{"formula": "melilite-type Be2LiNa2F7(111) slab", "xc": "r2SCAN+rVV10", "surface formation energy [J/m2]": 0.57}
{"formula": "Nd3InS6", "sg": "Pnnm", "case": "(100) surface", "xc": "r2SCAN+rVV10", "surface formation energy [J/m2]": 0.92}
{"formula": "monoclinic Sn2CaSr2N2(20-1) slab", "sg": "P21/m, No. 11", "xc": "r²SCAN", "surface formation energy [J/m2]": 0.61}
{"formula": "Lu3Al", "sg": "P63/mmc", "case": "(10-11) surface", "xc": "r²SCAN", "surface formation energy [J/m2]": 1.32}
{"formula": "orthorhombic Sn2Zr(010) slab", "sg": "Fddd, No. 70", "xc": "r2SCAN+rVV10", "surface formation energy [J/m2]": 1.35}
{"formula": "hexagonal WCdN2(0001) slab", "sg": "P63/mmc, No. 194", "xc": "r²SCAN", "surface formation energy [J/m2]": 0.68}
{"formula": "orthorhombic GaMg2AsN4(120) slab", "sg": "Pmn21, No. 31", "xc": "r²SCAN", "surface formation energy [J/m2]": 1.54}
{"formula": "tetragonal GaZn7Ca2(110) slab", "sg": "P-4m2, No. 115", "xc": "r²SCAN", "surface formation energy [J/m2]": 1.00}